rev-vdW-DF2 predicts that the atomic O adsorbate on the Ru(10-11) slab (the most weakly bound atom of an adsorbed layer of 15.1 O atoms/nm² (10 per cell), with the others left on the surface, most stable site) has a vertical position of O above the clean surface's outermost atoms of 1.49 Å, a distance between O and the closest Ru atom of 1.92 Å and a nearest-neighbor O–O distance between this atom and the rest of the layer of 2.53 Å.
rev-vdW-DF2 gives subsurface interstitial O under the N-terminated ε-TaN(10-11) surface (1.2 O atoms/nm², most stable site up to 2.15 Å deep) (remark: metastable, as a structure with a displaced host atom lies lower) a vertical position of O above the clean surface's outermost atoms of -1.33 Å, a distance between O and the closest Ta atom of 2.01 Å, a distance between O and the closest N atom of 2.36 Å and a Bader charge on O of -1.20 e.
rev-vdW-DF2 gives O at a subsurface interstitial site of W(100) (1.2 O atoms/nm², most stable site 2.15 to 4.3 Å deep) a vertical position of O above the clean surface's outermost atoms of -3.29 Å, a distance between O and the closest W atom of 1.95 Å and a Bader charge on O of -1.27 e.